Computed values

compound & case & method & remark & result \\
\hline
alpha-quartz SiO2(0001) bearing 9.7 geminal silanol groups per square nanometer & Ti atom (bonded to 4 F, and to 2 O of the surface) of intact adsorbed TiF4, coverage 0.70 × 10¹⁴ cm⁻² & PBEsol ΔSCF on r2SCAN+rVV10 geometries & its lab check passed, but had no case like this; its calibration, in a metal, may not carry over; less sure, as electrons probably drifted into a level that the hole pulls down; less sure for a transition metal in a compound & Ti 2p3/2 core ionization energy (relative to the vacuum level of the surface with no adsorbate, calibrated using one experimental peak) 464.73 eV \\
bare C54-TiSi2(001) & surface Ti atom (bonded to H and 8 Si; 0.1 Å below the adsorbate-free surface's top heavy atom) beside reacted AlHMe2 (split into C2H6Al (on Si and Ti) and H (on Si and Ti)), coverage 0.64 per nm² & RPBE ΔSCF on r2SCAN+rVV10 geometries & its lab check passed, but had no case like this; the thin slab distorts; the surface is metastable, as it has a lower form; its calibration, in a metal, may not carry over; other products may be lower & Ti 2p3/2 binding energy (referenced to the Fermi level, calibrated to one measured line) 453.72 eV \\